DFT results

crystal, symmetry, system, functional, remark, result
MoS₂–WS₂ bilayer stacked AbA–CbC with the upper WS₂ layer rotated in plane by 180°, -, "sites lettered from the bottom, anions in capitals, strained to a common lattice, in an applied vertical field D/ε0, positive upward, atoms held fixed", r²SCAN+rVV10, not checked against measurements, energy relative to AbA BaB stacking at -2 V/nm 16.25 meV per unit cell; energy relative to AbA BaB stacking at -1 V/nm 16.26 meV per unit cell; energy relative to AbA BaB stacking at -0.4 V/nm 16.26 meV per unit cell; energy relative to AbA BaB stacking at 0 V/nm 16.26 meV per unit cell; energy relative to AbA BaB stacking at 0.4 V/nm 16.27 meV per unit cell; energy relative to AbA BaB stacking at 1 V/nm 16.27 meV per unit cell
gaseous Ta(CF3)F4⁻, -, "doublet, anion of: tetrafluoro(trifluoromethyl)tantalum", ωB97X-D3(BJ), -, zero point energy (ZPE) 0.557 eV
a-InGaZnO (In:Ga:Zn = 2:1:1), -, "O atom (bonded to 1 Ga and 3 Zn; 3.37 Å from the defect) at an O vacancy holding two H (charge +2; as one H on metal and a hydroxyl; the missing O was bonded to 1 In, 1 Ga and 2 Zn; nearest metals In at 1.8 Å, Zn at 2.0 Å, Zn at 2.2 Å, Ga at 2.4 Å and Zn at 3.6 Å)", r2SCAN, "not checked against measurements; a learned potential made the glass; without the cell's charged background, about 0.2 eV higher per unit of positive charge; with the core hole its sign may differ", O 1s XPS binding energy shift (initial-state approximation) referenced to the mean of all O sites in the defect-free film 0.51 eV; change in the atom's initial-state O 1s binding energy on introducing the defect -0.02 eV
AlH(CH₃)₂F + RuF₄ → Ru(CH₃)F₄ + AlH(CH₃)F reaction with all species adsorbed on Al-terminated RuAl(100), -, -, rev-vdW-DF2, this method puts whole depositions too far uphill, reaction energy with each species adsorbed separately 0.28 eV
Cu (copper), Fm3̄m, "in shear on (110) along [1-10], other stresses relaxed", RPBE, -, true stress in shear at 14% strain 2.10 GPa; true stress in shear at 15.8% strain 2.08 GPa; true stress in shear at 17.5% strain 1.99 GPa; true stress in shear at 21% strain 1.66 GPa
the reaction Ru(CH2CHCH2)(CH2CCH2)(cod)* → Ru(CH2CHCH2)(cod)* + CH2CCH2* on Ru(0001), -, "cod: 1,5-cyclooctadiene", rev-vdW-DF2, "this method missed its lab check; a bond is so stretched that an adsorbate may be little more than its pieces; the barrier may be far too high, as the path may not begin at the reactant's lowest pose", "ETS − EIS, with the adsorbed reactant as initial state 0.45 eV"
amorphous Ta₂O₅ with 4.7 OH/nm², -, "reaction C4H10O3P* + H2O → BuPO3H2 + OH* at a full inhibitor layer of butylphosphonic acid (bound by BuPO3H2 + OH* → PC4H10O3* + H2O; 4.7 per nm²), 1.27 nm² cell, gas at 10 Pa", transition-state theory on HSE06-D3(BJ)//r²SCAN+rVV10, r2SCAN+rVV10 missed its lab check on layers' densities and losses; a higher saddle may lie on the way; no saddle was found; one patch of a glass that a learned potential made; the barrier from the intact adsorbed state is unknown; the reference surface relaxed to a lower form; the slab has a lower form, decadic logarithm of the reaction probability per incident molecule at 250 °C -10.5
beta-diniobium nitride, -, -, r²SCAN+rVV10//rev-vdW-DF2, not checked against measurements, enthalpy of formation at 298 K from solid Nb and N₂ gas at 1 bar (harmonic approximation) -1.100 eV/atom
IrSi (iridium monosilicide), Pnma, 0.2 at.% excess Ir, PBEsol + transition-state theory with r²SCAN vibrations, "the same calculation in r2SCAN missed its lab check on diffusion in compounds; the perfect crystal would probably distort at 0 K; a lower path may exist; the crystal distorts easily, so it may depend on the cell; may not be converged with the cell's size", "activation energy for net-transport (not tracer) diffusion of Ir along the a axis at 300 °C 2.25 eV; base-10 logarithm of the net-transport diffusion coefficient of iridium along [100], as distinct from its tracer value, in cm²/s at 100 °C -36.5; base-10 logarithm of the net-transport diffusion coefficient of iridium along [100], as distinct from its tracer value, in cm²/s at 300 °C -25.8; base-10 logarithm of the net-transport diffusion coefficient of iridium along [100], as distinct from its tracer value, in cm²/s at 400 °C -22.9"
beta-Si3N4, P63/m, "Si on N's site, charge +2, C1 but nearly C3 symmetry", PBEsol at r²SCAN's lattice, -, silicon–nitrogen bond distance in the defect center 1.899 Å
"Si(100)-(2×1) with 0.5 ML NH₂ and 0.5 ML H, one of each per dimer, every NH₂ on the same side of the dimer row", -, "reaction N-H* + SiMe3(NMe2) → N-SiMe3* + HNMe2 (first ligand exchange), 1.18 nm² cell", rev-vdW-DF2//r²SCAN+rVV10, r2SCAN+rVV10 missed its lab check on barriers, "activation barrier relative to the adsorbed state 1.19 eV; energy of the transition state above the separated reactants 0.70 eV; reverse barrier from the adsorbed products 1.40 eV; overall reaction barrier, maximum energy rise from any state to a subsequent state, including product desorption 1.19 eV"
"p(2×1)-O/Mo(110) (0.5 ML, threefold hollow)", -, "surface Mo atom (bonded to O and 10 Mo, and to F of the adsorbate; 1.1 Å below the adsorbate-free surface's top heavy atom) beside intact adsorbed SiF4, coverage 0.89 per nm²", RPBE ΔSCF on r²SCAN+rVV10 geometries, "its lab check passed, but had no case like this; partly dissociated, with a bond stretched by over 18%; at best metastable, as a reacted form is lower", "Mo 3d5/2 BE (vs. EF, one-point calibration to experiment) 228.15 eV; ΔEB(Mo 3d5/2) relative to the substrate line 0.26 eV"
aqueous complexation of the [Cu(H₂O)₄]⁺ cation by the CHN₄⁻ anion to produce [Cu(CHN₄)(H₂O)₂] + 2 H₂O, -, "ligand, in any protonation state: tetrazolate", ωB97M-V/SMD//B3LYP-D4 with 12 explicit outer waters, this method missed its lab check; the method's mean absolute error on like measurements is 1.8 log units, log10 of the complex formation constant at 25 °C 4.4; standard-state reaction Gibbs free energy (25 °C) -25.0 kJ mol⁻¹
an isolated pair of neutral Ti and Rh atoms, -, "lowest electronic state found, relative to the separate atoms", scalar-relativistic MP2, not checked against measurements, E_int at R = 0.3 Å 6744.1 eV; E_int at R = 0.35 Å 4512.6 eV; E_int at R = 0.4 Å 3148.9 eV; E_int at R = 0.45 Å 2265.9 eV; E_int at R = 0.5 Å 1668.8 eV; E_int at R = 0.6 Å 952.7 eV
gaseous SnCl4(NH3), -, name: amminetetrachlorotin, ωB97M-V without VV10//ωB97X-D3(BJ), not checked against measurements, average static electronic dipole polarizability 15.7 Å3
oxygen vacancy near the SiO₂/Si(111) interface, -, "2.2 Å into the amorphous SiO2 from interface 2, at a site bonded to 2 Si, Fermi level at the VBM of Si, against O2 molecules", HSE06, one site in one model; probably a metastable form; not checked against measurements, E_f (q = +2) 5.85 eV; E_f (q = +1) 6.57 eV